Computed values

At the LDA level, Mg4TeO7 (R3) shows a volume of 12 Å³/atom.